According to PBEsol, AlCo$_{2}$Ti (P4/mmm) (-0.8% axial strain in the [001] direction) (remark: without LO-TO splitting) has a highest zone-center phonon of 411 cm-1.

According to PBEsol, WNbGeSi$_{3}$ (Amm2) (biaxially strained by +2.4% in the (100) plane) has a longest distance from Nb to its first shell of neighbours of 2.764 Å and a strain normal to the (100) plane of -0.705 %.

At the PBEsol level, Tl$_{2}$Cs$_{3}$Cl$_{5}$ (P4/mmm) shows a hole mass (harmonic mean over directions) of 2.317 m_e.

At the r2SCAN level, KAsGeO (R3m) shows a formation energy of -0.46 eV/atom.

According to HSE06@PBE, double perovskite Sr2AlTaO6 (Fm-3m) has a computed smallest direct gap of 5.445 eV.

At the PET-OMat-S (machine-learned potential) level, SnNiAg$_{2}$ (Pm) (biaxially strained by +0.75% in the (001) plane) shows an energy relative to the unstrained cell of 0.629 meV/atom and a mean in-plane stress, positive in tension of 0.779 GPa.

According to PBE, Pb2AlTaO6 (P4/mmm) (-1% biaxial strain in the (001) plane) has a strain normal to the (001) plane of 0.872 %.

At the LAK level, PbHfSrBaO$_{6}$ (F-43m) (remark: doubtful) shows an electron effective mass of 0.34 m_e.

At the PBE level, cubic MnCsF$_{3}$ (Pm-3m) shows a bulk modulus of 66 GPa.

According to PBEsol, NiMo2 (Fm-3m) has a volume of 15.3 Å³/atom.

According to PBE, Ga$_{2}$CdO$_{4}$ spinel (+2% strain along [110], no Poisson relaxation) has an energy relative to the unstrained cell of 2.749 meV/atom and a uniaxial stress, positive in tension of 4.898 GPa.

According to PBE+U, CoMgF$_{5}$ (C2/c) has a lattice constant a of 8.481 Å, a lattice constant b of 6.155 Å, a lattice constant c of 7.390 Å and a β of the conventional cell of 116.3 °.